First-principles data

Ba6PSe4 (space group Cmcm) was studied in r²SCAN+rVV10, where its field gradient Vzz (P) equals -3.32 ×10²¹ V/m² and its field gradient's asymmetry (P) equals 0.96. Within r²SCAN+U, Mn3Cr(PO4)6 (space group R3) is found to have a field gradient Vzz (Cr) of -0.29 ×10²¹ V/m², a field gradient's asymmetry (Cr) of 0.00, a quadrupole coupling size (Cr) of 1.04 MHz and a highest NQR line (Cr) of 0.519 MHz. Na2TiCl4 (space group Pbam) was studied in r²SCAN+U, where its field gradient Vzz (Na) equals 0.45 ×10²¹ V/m², its field gradient's asymmetry (Na) equals 0.96, its quadrupole coupling size (Na) equals 1.13 MHz, its highest NQR line (Na) equals 0.646 MHz, its field gradient Vzz (Ti) equals 4.32 ×10²¹ V/m² and its field gradient's asymmetry (Ti) equals 0.80. Pd4SnSb (space group C2/m) was studied in r²SCAN, where its field gradient Vzz (Sn) equals 21.0 ×10²¹ V/m², its field gradient's asymmetry (Sn) equals 0.64, its field gradient Vzz (Sb) equals 16.8 ×10²¹ V/m², its field gradient's asymmetry (Sb) equals 0.70, its quadrupole coupling size (Sb) equals 221 MHz and its highest NQR line (Sb) equals 61.3 MHz. Rh2IrPt6 (space group P-1) was studied in r²SCAN, where its field gradient Vzz (Rh) equals 0.30 ×10²¹ V/m² and its field gradient's asymmetry (Rh) equals 0.58. C10H10AuCl5N2 (space group Ibam) was studied in r²SCAN+rVV10, where its field gradient Vzz (N) equals 1.88 ×10²¹ V/m², its field gradient's asymmetry (N) equals 0.85, its quadrupole coupling size (N) equals 0.928 MHz and its highest NQR line (N) equals 0.893 MHz. Within r²SCAN, CsTlCdF6 (space group Imma) is found to have a field gradient Vzz (Cs) of -2.44 ×10²¹ V/m², a field gradient's asymmetry (Cs) of 0.45, a quadrupole coupling size (Cs) of 0.203 MHz, a highest NQR line (Cs) of 0.043 MHz, a field gradient Vzz (Tl) of 12.9 ×10²¹ V/m² and a field gradient's asymmetry (Tl) of 0.78. Within r²SCAN+rVV10, CaYAgTe3 (space group Cmcm) is found to have a field gradient Vzz (Ag) of 2.74 ×10²¹ V/m², a field gradient's asymmetry (Ag) of 0.15, a field gradient Vzz (Ca) of -1.21 ×10²¹ V/m², a field gradient's asymmetry (Ca) of 0.26, a quadrupole coupling size (Ca) of 1.20 MHz and a highest NQR line (Ca) of 0.254 MHz. BaPtWO6 (space group P312) was studied in r²SCAN, where its field gradient Vzz (Ba) equals -10.2 ×10²¹ V/m², its field gradient's asymmetry (Ba) equals 0.00, its quadrupole coupling size (Ba) equals 58.2 MHz, its highest NQR line (Ba) equals 29.1 MHz, its field gradient Vzz (W) equals 14.6 ×10²¹ V/m² and its field gradient's asymmetry (W) equals 0.00. palladium thiophosphate (space group P-3m1) was studied in r²SCAN+rVV10, where its field gradient Vzz (P) equals -5.31 ×10²¹ V/m² and its field gradient's asymmetry (P) equals 0.00. Within r²SCAN, Ag3NiSb3S8 (space group R-3m) is found to have a field gradient Vzz (Ag) of 1.39 ×10²¹ V/m², a field gradient's asymmetry (Ag) of 0.36, a field gradient Vzz (Ni) of -0.15 ×10²¹ V/m², a field gradient's asymmetry (Ni) of 0.32, a quadrupole coupling size (Ni) of 0.604 MHz and a highest NQR line (Ni) of 0.307 MHz. Within r²SCAN, Zr3Cu4Sn4 (space group Immm) is found to have a field gradient Vzz (Cu) of -1.80 ×10²¹ V/m², a field gradient's asymmetry (Cu) of 0.27, a quadrupole coupling size (Cu) of 9.56 MHz and a highest NQR line (Cu) of 4.83 MHz. CaBiMn2O6 (space group Pmn21) was studied in r²SCAN+U, where its field gradient Vzz (Ca) equals -2.05 ×10²¹ V/m², its field gradient's asymmetry (Ca) equals 0.39, its quadrupole coupling size (Ca) equals 2.03 MHz, its highest NQR line (Ca) equals 0.427 MHz, its field gradient Vzz (Bi) equals -12.7 ×10²¹ V/m² and its field gradient's asymmetry (Bi) equals 0.04. Within r²SCAN, V4CrGa4 (space group I4/mmm) is found to have a field gradient Vzz (V) of 2.87 ×10²¹ V/m², a field gradient's asymmetry (V) of 0.86, a quadrupole coupling size (V) of 3.60 MHz, a highest NQR line (V) of 0.711 MHz, a field gradient Vzz (Cr) of 2.97 ×10²¹ V/m² and a field gradient's asymmetry (Cr) of 0.11. Within r²SCAN, TiIr3Al2 (space group P4/mmm) is found to have a field gradient Vzz (Ti) of -0.77 ×10²¹ V/m², a field gradient's asymmetry (Ti) of 0.00, a quadrupole coupling size (Ti) of 4.60 MHz, a highest NQR line (Ti) of 0.986 MHz, a field gradient Vzz (Al) of -0.27 ×10²¹ V/m² and a field gradient's asymmetry (Al) of 0.00. CaAlSiH (space group P3m1) was studied in r²SCAN, where its field gradient Vzz (Ca) equals 1.07 ×10²¹ V/m², its field gradient's asymmetry (Ca) equals 0.00, its quadrupole coupling size (Ca) equals 1.06 MHz, its highest NQR line (Ca) equals 0.227 MHz, its field gradient Vzz (Al) equals 2.03 ×10²¹ V/m² and its field gradient's asymmetry (Al) equals 0.00.